Compound & Case & Theory & Result \\
\hline
gaseous Al(OSiH3)(CH3)2 & - & ωB97X-D3(BJ) & electric dipole moment 1.36 D \\
Ni + Bi system (two neutral atoms in free space) & most stable electronic state found, plus sign indicates excess positive charge on the Bi side & scalar-relativistic r2SCAN & μ at 0.8 Å separation 0.53 D; μ at 0.9 Å separation -1.07 D; μ at 1 Å separation 0.38 D; μ at 1.1 Å separation -0.71 D; μ at 1.2 Å separation -0.59 D; μ at 1.3 Å separation 0.83 D \\